{"compound": "(110)-oriented Sr2ZnN2 surface", "space_group": "I4/mmm", "system": "outermost layer Sr2ZnN2, subsurface Sr2ZnN2", "method": "r2SCAN", "outward shift δz of outer Sr atoms with respect to mid-slab [Å]": -0.04, "outward shift δz of outer N atoms with respect to mid-slab [Å]": -0.10, "outward shift δz of outer Zn atoms with respect to mid-slab [Å]": 0.02}
{"compound": "NiAl2O4", "space_group": "P4122", "system": "(001) surface, ending in half a plane of Al over NiAlO4", "method": "r2SCAN+U", "outward shift δz of outer Al atoms with respect to mid-slab [Å]": -0.94}
{"compound": "strontium lanthanum gallate", "space_group": "I4mm", "system": "antisite Sr on the La sublattice", "method": "r2SCAN with HSE06 band edges", "zero-phonon line (ZPL) for electron capture at q = 0 [eV]": 3.94, "lattice relaxation energy for electron capture by the 0 charge state [eV]": 1.09, "average phonon energy for electron capture in charge state 0 [meV]": 46, "S (Huang–Rhys, lower bound) for e⁻ capture at q = 0": 23.6, "classical barrier for nonradiative electron capture in the 0 charge state [eV]": 1.88, "emission maximum assuming radiative electron capture by a center of charge 0 [eV]": 2.86}
{"compound": "(20-1)-oriented TiGeTe6 surface", "space_group": "C2/m", "system": "outermost layer Te, subsurface Te and Te, from the bulk band edges", "method": "HSE06", "CBM depth below vacuum [eV]": 4.4}
{"compound": "(100)-oriented CdBeTe2 surface", "space_group": "Pmc21", "system": "outermost layer CdTe, subsurface BeTe, from the bulk band edges", "method": "r2SCAN+rVV10", "CBM depth below vacuum [eV]": 3.1}
{"compound": "Ba12V4O19", "space_group": "C2/m", "system": "(001) surface, ending in half a plane of Ba2O over Ba", "method": "r2SCAN", "outward shift δz of outer Ba atoms with respect to mid-slab [Å]": -0.24, "outward shift δz of outer O atoms with respect to mid-slab [Å]": -0.09}
{"compound": "CaScO(BO3)", "space_group": "Pnma", "system": "Ca vacancy (V_Ca) diffusion, ion charge: 2, path: the easiest that leads in all three directions", "method": "r2SCAN on a learned potential's paths", "activation energy for migration in all three dimensions [eV]": 4.09}
{"compound": "BaSb2Se4", "space_group": "P21/c", "system": "substitutional N on the Se site, crystallographic site 4e, x/a = 0.4, y/b = 0.08, z/c = 0.4", "method": "r2SCAN+rVV10 with HSE06 band edges", "remark": "further charges may be stable", "(+/-) transition level above the valence band [eV]": 0.11, "(+/-) transition level below the conduction band [eV]": 1.54}
{"compound": "TeSe", "space_group": "P1", "system": "(11-1) surface, ending in half a plane of Se over Te, Te, Se and Se and, on the other side, ending in half a plane of Se over Te", "method": "r2SCAN+rVV10", "avg. surface energy γs [J/m^2]": 0.30, "mean direction-averaged surface stress (tensile positive) [N/m]": 0.4}
{"compound": "(120)-oriented Ca2PdO4 surface", "space_group": "Pbam", "system": "outermost layer half a plane of Pd, subsurface O, from the bulk band edges", "method": "HSE06", "CBM depth below vacuum [eV]": 3.8}
{"compound": "ZnGeAsP", "space_group": "Cc", "system": "As vacancy", "method": "DD-RSH-CAM", "(0/-) acceptor level above the valence band [eV]": 0.64, "(0/-) acceptor level below the conduction band [eV]": 1.05}
{"compound": "(100)-oriented DyFe4Al8 surface", "space_group": "I4/mmm", "system": "outermost layer DyAl4, subsurface Al and, on the other side, outermost layer Al, subsurface Al and 4 Fe", "method": "r2SCAN", "avg. surface energy γs [J/m^2]": 1.65, "mean direction-averaged surface stress (tensile positive) [N/m]": 1.3}